Task: estimate the r2SCAN result for tetragonal HfMoNb in P4/nmm, tetragonal.
Answer: electronic density of states near the Fermi level (within about 0.4 eV) 1.135 states/eV per atom

Task: estimate the AM05 result for MgZrAu6 in C2/m.
Answer: electronic density of states near the Fermi level (within about 0.4 eV) 0.368 states/eV per atom

Task: estimate the BEEF-vdW result for a neutral missing As atom in rhombohedral AsP₃ in R3m, rhombohedral (64-atom cell, As-rich) (remark: doubtful: it includes the strain energy of another functional's geometry).
Answer: E_form 1.8 eV

Task: estimate the r2SCAN result for the (101) facet of tetragonal Nb₃Si₂ in P4/mbm, tetragonal (6.2 Å film).
Answer: ⟨dNN⟩ 2.512 Å, separation of the film's two opposite outermost atomic planes 5.513 Å and minimum interatomic distance 2.365 Å

Q: What does r2SCAN give for the (001) facet of orthorhombic PuSi in Pnma, orthorhombic (8.4 Å film)?
A: The theoretical band gap is 0.0 eV.

Task: estimate the r2SCAN result for a neutral Pd vacancy (site 2 of 2) in HfFePd6 in P63/mmc (32-atom cell).
Answer: average outward displacement of the defect's nearest neighbors -0.029 Å and max. displacement of host atoms 0.090 Å

Task: estimate the PBEsol result for Zr3TiFe4H4 in Fmm2.
Answer: V/N 11 Å3/atom

Task: estimate the r2SCAN+D3(BJ) result for 2H-VSe₂.
Answer: a 3.331 Å and c 12.67 Å

Q: What does HSE03 give for the (101̄1) facet of hexagonal SrAs₂O₆ in P6₃/mcm, hexagonal (7.9 Å film)?
A: The electron affinity (EA) is 3.3 eV.

Q: What does r2SCAN give for orthorhombic Ba₄Pt₈As₃P in C222, orthorhombic?
A: The D_calc is 8.985 g/cm^3, the ⟨dNN⟩ is 2.633 Å, the a is 7.417 Å, the lattice constant b is 15.90 Å, the c is 7.414 Å and the mean nearest-neighbour (NN) distance of phosphorus for a coordination number of 4 is 2.278 Å.

Task: estimate the HSE06 result for the (010) facet of orthorhombic Ca₂ZnO₃ in Immm, orthorhombic (14.0 Å film).
Answer: ionisation energy 5.0 eV

Task: estimate the PET-OMat-S (machine-learned potential) result for cubic V₄CuTe₈ in F4̄3m, cubic.
Answer: formation energy from the elements -0.3 eV per atom

Task: estimate the HSEsol result for a neutral missing F atom (2-fold site) in tetragonal Rb₂NaNbOF₅ in I4mm, tetragonal (30-atom cell) (remark: doubtful: the average over energy may be far from the value at the Fermi level itself, and can even change the other way).
Answer: electronic density of states near the Fermi level (within about 0.4 eV) 0.286 states/eV per atom

Q: What does SevenNet-0 (machine-learned potential) give for orthorhombic MoCo₂Ni in Fmmm, orthorhombic?
A: The bulk modulus is 237 GPa.

Q: What does r2SCAN give for a neutral missing Ga atom (3-fold site) in monoclinic Sr₅Ga₉ in C2/m, monoclinic (42-atom cell, Sr-rich)?
A: The E_form is 1.1 eV.

Task: estimate the PBEsol+DMFT result for the (100) facet of orthorhombic TaNiP in Pnma, orthorhombic (9.1 Å film).
Answer: largest persistent d-electron local moment in the paramagnet 0.066 μB, largest unscreened (instantaneous) d-shell local moment 0.999 μB and mass enhancement factor 1.103